{"compound": "tetragonal FeVTa2", "space_group": "#123", "method": "PBEsol", "bulk modulus B [GPa]": 226}
{"compound": "orthorhombic Ir4Ba3Ge16", "space_group": "#69", "method": "HSE06", "DOS near EF (about ±0.4 eV) [states/eV per atom]": 0.358}